{"compound": "D023 HfAl3", "space_group": "I4/mmm", "method": "r2SCAN, from the optical spectrum", "intraband plasma energy ħω_p [eV]": 4.65}
{"compound": "YScZn", "space_group": "P4/nmm", "method": "r2SCAN+rVV10, from the optical spectrum", "intraband plasma energy ħω_p [eV]": 2.59}
{"compound": "Ti5VC3", "space_group": "C2/m", "method": "r2SCAN, from the optical spectrum", "intraband plasma energy ħω_p [eV]": 2.63}
{"compound": "MnFe4Ga", "space_group": "P-1", "method": "r2SCAN, from the optical spectrum", "intraband plasma energy ħω_p [eV]": 4.75}
{"compound": "LaMg3Ir", "space_group": "P21/m", "method": "r2SCAN, from the optical spectrum", "intraband plasma energy ħω_p [eV]": 3.11}
{"compound": "Pd4Se", "space_group": "P-421c", "method": "r2SCAN, from the optical spectrum", "intraband plasma energy ħω_p [eV]": 2.60}
{"compound": "Ta2Mo", "space_group": "I4/mmm", "method": "r2SCAN+rVV10, from the optical spectrum", "intraband plasma energy ħω_p [eV]": 6.82}
{"compound": "Ti2SnN", "space_group": "P63/mmc", "method": "r2SCAN, from the optical spectrum", "intraband plasma energy ħω_p [eV]": 5.03}
{"compound": "Sc4SiS2", "space_group": "Cmcm", "method": "r2SCAN, from the optical spectrum", "intraband plasma energy ħω_p [eV]": 2.40}
{"compound": "SnSbSe3", "space_group": "R3m", "system": "wavelength: 633, thickness: 10", "method": "r2SCAN+rVV10, from the optical spectrum", "intraband plasma energy ħω_p [eV]": 3.07}
{"compound": "La4Co2Sn5", "space_group": "C2/m", "method": "r2SCAN, from the optical spectrum", "intraband plasma energy ħω_p [eV]": 1.75}
{"compound": "Ca4LaTe5", "space_group": "I4/mmm", "method": "r2SCAN, from the optical spectrum", "intraband plasma energy ħω_p [eV]": 2.13}